{"formula": "indium gallium aluminum phosphide InGaAl3P5", "sg": "R3m, no. 160", "xc": "PET-MAD-S 1.6 (machine-learned potential)", "B0 [GPa]": 76}